Calculated properties

RPBE//rev-vdW-DF2 run on CH₃CH(CH₂)CH₃ on Al-terminated θ-CuAl₂(001) with 8.2 preadsorbed N atoms per nm², in-plane cell area 1.46 nm² (remark: the same calculation in rev-vdW-DF2 missed its lab check on clean surfaces; the surface itself rearranges; the layer rearranges into a higher form than its reference, and a lower one may exist; the layer has a lower arrangement that the search missed; the search may have missed a lower arrangement of the layer; may include a further rebuilding of the surface) finished: E_form using CH₄ gas and H₂ gas as references = 3.12 eV, weakening of adsorption relative to the clean surface (positive if weaker) = 0.12 eV
PBEsol run on single tantalum adatom on aluminum (111) subjected to 1.5% in-plane biaxial compression (remark: the same calculation in r2SCAN+rVV10 missed its lab check on metal adatoms) finished: adsorption energy relative to the free atom (negative = bound) = -5.235 eV
HSE06 run on zircon-type HfSiO₄, boron-phosphorus pair (BSi–PSi), lowest-energy configuration for each charge state (remark: not checked against measurements) finished: (+/0) level relative to the valence band maximum = 0.95 eV, rate of change with pressure of ET − EV for the (+1/0) level = -7 meV/GPa, rate of change with pressure of EC − ET for the (+1/0) level = 32 meV/GPa
r2SCAN run on non-crystalline In–Ga–Zn oxide with [In]:[Ga]:[Zn] = 1:1:2, O atom (bonded to 2 In, 1 Ga and 1 Zn; 2.94 Å from the defect) at an O vacancy holding two H (charge 0; as two H on metals; the missing O was bonded to 1 In, 1 Ga and 2 Zn; nearest metals In at 2.1 Å, Zn at 2.1 Å, Zn at 2.1 Å, Ga at 2.5 Å and Zn at 3.4 Å) (remark: such values missed their lab check; a learned potential made the glass) finished: C_Q (e²qQ/h) of ¹⁷O = 3.64 MHz, EFG asymmetry parameter η = 0.42
r²SCAN+rVV10//rev-vdW-DF2 run on SiH₃CH₃ on Si-terminated CoSi₂(111) with 16.1 preadsorbed Si atoms per nm², in-plane cell area 1.12 nm² (remark: the same calculation in rev-vdW-DF2 missed its lab check on clean surfaces) finished: energy of adsorption (negative = exothermic) = -0.26 eV, weakening of adsorption relative to the clean surface (positive if weaker) = 0.02 eV
HSE06 (relaxed in HSE06) + transition-state theory with r²SCAN prefactors run on H_i in a-In-W-O (In:W = 5:1), structure 2, 165 atoms per cell (remark: a learned potential made the glass; the activation energy is too high, to judge by measurements on In-Ga-Zn oxides) finished: Ea from an Arrhenius fit of the defect diffusivity over 100–400 °C, charge state +1 = 1.68 eV, log10 of the diffusion pre-exponential factor D0 in cm²/s, charge state +1, 100 to 400 °C = -0.7
r²SCAN on r²SCAN+rVV10 geometries run on pristine (0001) facet of hexagonal-phase La₂O₃, Cl atom (bonded to Mo) of intact adsorbed MoO2Cl2, adsorbed at an areal density of 0.83/nm² finished: ground-state Bader charge of Cl = -0.52 e
binary-encounter-Bethe (BEB) theory on G0W0 levels//ωB97X-D3(BJ) run on gaseous Ru(C2Me2)(CO)3, name: (2-butyne)tricarbonylruthenium (remark: not checked against measurements) finished: total electron ionization cross section at 10 eV = 0.559 Å², total electron ionization cross section at 12 eV = 1.81 Å², total electron ionization cross section at 15 eV = 3.77 Å², total electron ionization cross section at 20 eV = 8.96 Å², total electron ionization cross section at 30 eV = 16.9 Å², total electron ionization cross section at 50 eV = 23.6 Å²
RPBE//rev-vdW-DF2 run on reaction SiBr* + H* → HBr* + Si* on Mo/Si-terminated tetragonal MoSi2(110) (remark: the path's real top is probably higher; only an estimate, as no saddle converged) finished: energy barrier measured from the isolated adsorbed reactants = 1.11 eV
HSE06 run on α-Al2O3 [R-3c], Cl on O's site next to Y on Al's site, charge +2, spin 1/2, about C1 symmetry, nucleus: Cl with 3 Al at 2.15 to 2.25 Å and 1 Y at 2.55 Å, part of the defect, 6.12 Å from the atom with the most spin (remark: the isotropic part lacks core polarization; in a test radical the isotropic part was over 25% off the all-electron value) finished: a_iso(³⁵Cl) = 0.50 MHz, anisotropic ³⁵Cl hyperfine parameter b (A∥ = a + 2b) = 0.55 MHz
HSE06 run on m-ZrO₂, gallium dopant on a zirconium site (GaZr), charge +1, spin 1, about C1 symmetry, nucleus: Ga with 5 O at 1.89 to 2.13 Å, part of the defect, 2.13 Å from the atom with the most spin (remark: a lower, rearranged state exists; the isotropic part lacks core polarization) finished: isotropic hf interaction constant a of ⁶⁹Ga = -47.8 MHz, b(⁶⁹Ga) (axial hf term, A∥ = a + 2b) = 0.55 MHz
r²SCAN+rVV10 run on amorphous SiO2 of ordinary density, built by bond switching, reaction Si-O + H2 → Si-H + H-O of one molecule with one Si-O bond, at one 1.64 Å bond picked for a low transition state, with the attacked Si bonded to 4 O, and the leaving O to 2 Si at an angle of 129° to the bond (remark: this method missed its lab check on reaction energies; the glass is a bond-switching model) finished: reaction energy ΔE referenced to the isolated molecule and the bare glass, negative if favorable = 1.16 eV
rev-vdW-DF2 run on atomic P on the Sc-terminated ScSi(010) surface, axes c < a < b, 1.7 P atoms/nm², most stable site (remark: this method missed its lab check on pure metals) finished: energy change on dissociating gaseous PH₃ into one P adatom and 3/2 H₂(g) (negative if energy is released) = -1.97 eV
r²SCAN+rVV10 run on HfS2 (P-3m1) with Re on 11.1% of the Hf sites (1.7×10²¹ cm⁻³), bulk layered crystal, periodic array of neutral dopants, at the undoped r2SCAN+rVV10 lattice (remark: not checked against measurements) finished: average relative change in lattice parameter for an unconstrained cell = -0.496 %, strain along the c axis if the cell were allowed to relax = -0.015 %, fractional change in lattice spacing normal to c if the supercell were relaxed = -0.736 %, relative change in lattice parameter per unit dopant concentration = -2.99 Å^3, calculated change in Eg due only to the lattice strain from the dopants = -0.051 eV
B3LYP-D4/C-PCM run on third intermediate in the aqueous cleavage of the Si-Si bond of SiF3-SiH2F (a cluster model of silicon) by HF2⁻, 3 further explicit waters, etchant at 1 mol/L, associative path; at this point: adduct finished: Si(central)–Si(leaving) bond length = 2.392 angstrom
transition-state theory with Eckart tunneling on CCSD(T)//ωB97X-D3(BJ) run on gas-phase ligand-exchange reaction HfCl₄ + BBr₃ → HfBrCl₃ + BBr₂Cl (remark: not checked against measurements; its basis overbinds saddles with such heavy atoms, so the barrier is probably too low) finished: log10 of the high-pressure-limit rate constant (cm³ molecule⁻¹ s⁻¹) at 100 °C = -16.1, log10 of the high-pressure-limit rate constant (cm³ molecule⁻¹ s⁻¹) at 200 °C = -15.8, log10 of the high-pressure-limit rate constant (cm³ molecule⁻¹ s⁻¹) at 300 °C = -15.7, log10 of the high-pressure-limit rate constant (cm³ molecule⁻¹ s⁻¹) at 400 °C = -15.5